First-principles data

- AgCrF₅ (C2/m): r²SCAN+U distance between the nearest chromium and fluorine atoms 1.89 Å, distance between the nearest silver and fluorine atoms 2.08 Å
- YInTeS (R3m): r²SCAN+rVV10 and r²SCAN maximum squared thickness-shear coupling factor 6.2 %, highest e31,f under substrate clamping 0.86 C/m2, max. energy harvesting FoM 3.3 GPa